| Crystal | Symmetry | Case | Method | Remark | Result |
|---|---|---|---|---|---|
| tetragonal ordered Rh₂ZnSn₀.₅Si₀.₅ | No. 123 | Sb-on-Sn substitution, substituted fraction x = 1/4 | HSE06 | - | density of states within about 0.4 eV of the Fermi energy 0.247 states/eV per atom |
| tetragonal Mg₃La₄Y | No. 123 | Lu-on-Y substitution, substituted fraction x = 1/4 | PBEsol | - | density of states within about 0.4 eV of the Fermi energy 1.175 states/eV per atom |
| AlB2-type TiB2 | P6/mmm | Br substituting for B, 1 in 16 | WC | - | density of states within about 0.4 eV of the Fermi energy 0.379 states/eV per atom |
| fcc Ir | - | Re at a substitutional site, Re doping level: 6.25% | LDA | - | density of states within about 0.4 eV of the Fermi energy 0.924 states/eV per atom |
| tetragonal Zr₂Nb₂CN | No. 99 | Hf-on-Zr substitution (next to 1 N), Hf doping level: 12.5% | MS-B86bl | - | density of states within about 0.4 eV of the Fermi energy 0.665 states/eV per atom |
| rhombohedral Ti₂AgAl₃ | No. 166 | - | r²SCAN | - | density of states within about 0.4 eV of the Fermi energy 0.523 states/eV per atom; spin polarization around the Fermi energy -34.51 %; maximum local spin moment 0.854 μ_B |
| cubic NbMnIrAl | No. 216 | Ga-on-Al substitution, Ga doping level: 25% | PBEsol | doubtful: the average over energy may be far from the value at the Fermi level itself, and can even change the other way | density of states within about 0.4 eV of the Fermi energy 0.302 states/eV per atom |
| AuSnSb2 | I-42d | In substituting for Sn, 1 in 8 | r²SCAN | - | density of states within about 0.4 eV of the Fermi energy 0.445 states/eV per atom |